Formula	Theory	Remark	Heat of reaction ΔH at 298 K [kJ mol⁻¹]
gas-phase formation of Zr(HCOO)Cl3 and HCl from ZrCl4 and HCOOH by protonolysis	CCSD(T)//ωB97X-D3(BJ)	the same calculation in ωB97M-V missed its lab check on transition metals' reaction enthalpies	-6.7